{"formula": "Cl-covered Al(111) at a coverage of 7.3 Cl atoms/nm², starting from the clean surface", "case": "removal of one surface atom as AlCl3(g), periodic surface cell, 0.83 nm² in area", "xc": "rev-vdW-DF2//r2SCAN+rVV10", "remark": "not checked against measurements; a rebuilt layer, which a real surface needn't reach; an upper bound", "removal energy of the most easily removed site found, with surface species providing any ligands [eV]": 1.38}
{"formula": "O-covered Cu(110) at a coverage of 22.3 O atoms/nm², starting from the clean surface", "case": "removal of one surface atom as CuO(g), periodic surface cell, 0.72 nm² in area", "xc": "RPBE//r2SCAN+rVV10", "remark": "not checked against measurements; a rebuilt layer, which a real surface needn't reach; an upper bound; r2SCAN+rVV10's magnetism here may be an artefact", "removal energy of the most easily removed site found, with surface species providing any ligands [eV]": 3.80}
{"formula": "Si(110), each top Si atom capped by one H, after adsorption of 3.2 HF nm⁻²", "case": "removal of one surface atom as SiF4(g), periodic surface cell, 1.25 nm² in area", "xc": "r2SCAN+rVV10", "remark": "not checked against measurements; a rebuilt layer, which a real surface needn't reach; an upper bound", "removal energy of the most easily removed site found, with surface species providing any ligands [eV]": 1.18}
{"formula": "structurally rearranged OH-functionalized amorphous Al2O3 that has adsorbed 7.2 HF molecules per square nanometer", "case": "removal of one surface atom as AlF3(g), periodic surface cell, 1.11 nm² in area", "xc": "rev-vdW-DF2//r2SCAN+rVV10", "remark": "not checked against measurements; a rebuilt layer, which a real surface needn't reach; an upper bound; one patch of a glass that a learned potential made", "removal energy of the most easily removed site found, with surface species providing any ligands [eV]": 2.88}
{"formula": "(111)-oriented bixbyite In2O3 fluorinated to 3.4 bridging F per nm² and then covered with 4.5 adsorbed HF per nm²", "case": "removal of one surface atom as InF3(g), periodic surface cell, 1.78 nm² in area", "xc": "HSE06//r2SCAN+rVV10", "remark": "not checked against measurements; a rebuilt layer, which a real surface needn't reach; an upper bound", "removal energy of the most easily removed site found, with surface species providing any ligands [eV]": 3.33}
{"formula": "initially clean wurtzite ZnO(10-10) surface after adsorption of 1.5 HBr molecules per nm²", "case": "removal of one surface atom as H2O(g), periodic surface cell, 1.34 nm² in area", "xc": "r2SCAN+rVV10", "remark": "not checked against measurements; an upper bound", "removal energy of the most easily removed site found, with surface species providing any ligands [eV]": 3.82}
{"formula": "initially bare amorphous HfO2, after replacing 2.5 O per nm² by 2 Br each", "case": "removal of one surface atom as HfBr4(g), 1.20 nm² cell", "xc": "rev-vdW-DF2//r2SCAN+rVV10", "remark": "not checked against measurements; a rebuilt layer, which a real surface needn't reach; an upper bound; one patch of a glass that a learned potential made", "removal energy of the most easily removed site found, with surface species providing any ligands [eV]": 5.43}
{"formula": "reconstructed fluorinated β-Ga2O3(010) with terminal and bridging F after adsorption of 1.5 HF/nm²", "case": "removal of one surface atom as H2O(g), periodic surface cell, 1.37 nm² in area", "xc": "HSE06//r2SCAN+rVV10", "remark": "not checked against measurements; a rebuilt layer, which a real surface needn't reach; an upper bound", "removal energy of the most easily removed site found, with surface species providing any ligands [eV]": 1.39}
{"formula": "Cl-covered Pt(110) at a coverage of 13.8 Cl atoms/nm², starting from the clean surface", "case": "removal of one surface atom as PtCl2(g), periodic surface cell, 0.87 nm² in area", "xc": "rev-vdW-DF2//r2SCAN+rVV10", "remark": "not checked against measurements; a rebuilt layer, which a real surface needn't reach; an upper bound", "removal energy of the most easily removed site found, with surface species providing any ligands [eV]": 3.38}
{"formula": "Si0.5Ge0.5(100), with OH on each dimer's Si and H on its Ge, on alternate sides of the row, after replacing 3.3 OH per nm² by F", "case": "removal of one surface atom as SiF(g), periodic surface cell, 1.23 nm² in area", "xc": "HSE06//r2SCAN+rVV10", "remark": "not checked against measurements; an upper bound; one random arrangement of the alloy", "removal energy of the most easily removed site found, with surface species providing any ligands [eV]": 5.52}
{"formula": "a-InGaZnO4 with surface OH (rearranged structure) after OH → Cl exchange at 5.2 sites/nm²", "case": "removal of one surface atom as GaCl3(g), periodic surface cell, 1.16 nm² in area", "xc": "RPBE//r2SCAN+rVV10", "remark": "not checked against measurements; a rebuilt layer, which a real surface needn't reach; an upper bound; one patch of a glass that a learned potential made", "removal energy of the most easily removed site found, with surface species providing any ligands [eV]": 3.12}
{"formula": "HBr/InP(110) (4.1 molecules nm⁻² adsorbed on the clean surface)", "case": "removal of one surface atom as InBr3(g), periodic surface cell, 1.47 nm² in area", "xc": "rev-vdW-DF2//r2SCAN+rVV10", "remark": "not checked against measurements; an upper bound", "removal energy of the most easily removed site found, with surface species providing any ligands [eV]": 3.76}
{"formula": "H-covered Rh(111) at a coverage of 5.4 H atoms/nm², starting from the clean surface", "case": "removal of one surface atom as Rh(g), periodic surface cell, 0.75 nm² in area", "xc": "RPBE//r2SCAN+rVV10", "remark": "not checked against measurements; an upper bound; its electronic state is in doubt; r2SCAN+rVV10's magnetism here may be an artefact", "removal energy of the most easily removed site found, with surface species providing any ligands [eV]": 6.06}
{"formula": "AlN(10-10), with one OH on each top Al and one H on each top N, after adsorbing 8.6 HF per nm²", "case": "removal of one surface atom as NH3(g), periodic surface cell, 0.93 nm² in area", "xc": "RPBE//r2SCAN+rVV10", "remark": "not checked against measurements; a rebuilt layer, which a real surface needn't reach; an upper bound; the starting surface has a lower form", "removal energy of the most easily removed site found, with surface species providing any ligands [eV]": 0.16}
{"formula": "NiAl(110) surface carrying 26.0 adsorbed oxygen atoms per nm², with no adsorbates beforehand", "case": "removal of one surface atom as NiO(g), periodic surface cell, 0.92 nm² in area", "xc": "RPBE//r2SCAN+rVV10", "remark": "not checked against measurements; a rebuilt layer, which a real surface needn't reach; an upper bound", "removal energy of the most easily removed site found, with surface species providing any ligands [eV]": 5.83}
{"formula": "4H-SiC(0001), with one H on each top Si atom, after replacing 6.1 H per nm² by F", "case": "removal of one surface atom as CF4(g), periodic surface cell, 0.98 nm² in area", "xc": "RPBE//r2SCAN+rVV10", "remark": "not checked against measurements; an upper bound; on the hexagonally stacked one of this polytype's two terraces", "removal energy of the most easily removed site found, with surface species providing any ligands [eV]": 14.28}
{"formula": "Cl-substituted monolayer MoS2 with 1.4 S atoms per nm² replaced", "case": "removal of one surface atom as SCl2(g), periodic surface cell, 1.40 nm² in area", "xc": "RPBE//r2SCAN+rVV10", "remark": "not checked against measurements; an upper bound", "removal energy of the most easily removed site found, with surface species providing any ligands [eV]": 4.68}
{"formula": "(111)-oriented bixbyite-phase Y2O3 with HF adsorbed on its previously bare surface at an areal density of 6.2 nm⁻²", "case": "removal of one surface atom as H2O(g), periodic surface cell, 1.94 nm² in area", "xc": "rev-vdW-DF2//r2SCAN+rVV10", "remark": "not checked against measurements; a rebuilt layer, which a real surface needn't reach; an upper bound", "removal energy of the most easily removed site found, with surface species providing any ligands [eV]": 0.73}
{"formula": "α-quartz SiO2(0001) with 9.7 geminal silanols per nm², after replacing 6.3 OH per nm² by F", "case": "removal of one surface atom as SiF4(g), periodic surface cell, 1.44 nm² in area", "xc": "RPBE//r2SCAN+rVV10", "remark": "not checked against measurements; an upper bound", "removal energy of the most easily removed site found, with surface species providing any ligands [eV]": 1.97}
{"formula": "initially bare RuAl(110), after adsorbing 1.0 F per nm²", "case": "removal of one surface atom as Ru(g), 1.00 nm² cell", "xc": "r2SCAN+rVV10", "remark": "not checked against measurements; an upper bound; r2SCAN+rVV10's magnetism here may be an artefact", "removal energy of the most easily removed site found, with surface species providing any ligands [eV]": 6.73}
{"formula": "Cl-covered Ni(111) at a coverage of 6.4 Cl atoms/nm², starting from the clean surface", "case": "removal of one surface atom as NiCl2(g), periodic surface cell, 0.62 nm² in area", "xc": "r2SCAN+rVV10", "remark": "not checked against measurements; an upper bound", "removal energy of the most easily removed site found, with surface species providing any ligands [eV]": 5.50}
{"formula": "rearranged form of fluorinated rutile TiO2(110), with terminal F and bridging F, after replacing 1.7 O per nm² by 2 F each", "case": "removal of one surface atom as TiF4(g), periodic surface cell, 1.15 nm² in area", "xc": "HSE06//r2SCAN+rVV10", "remark": "not checked against measurements; a rebuilt layer, which a real surface needn't reach; an upper bound; sensitive to the slab's thickness", "removal energy of the most easily removed site found, with surface species providing any ligands [eV]": 1.66}
{"formula": "Cl-covered Ru(0001) at a coverage of 5.3 Cl atoms/nm², starting from the clean surface", "case": "removal of one surface atom as Ru(g), periodic surface cell, 0.76 nm² in area", "xc": "rev-vdW-DF2//r2SCAN+rVV10", "remark": "not checked against measurements; an upper bound", "removal energy of the most easily removed site found, with surface species providing any ligands [eV]": 8.57}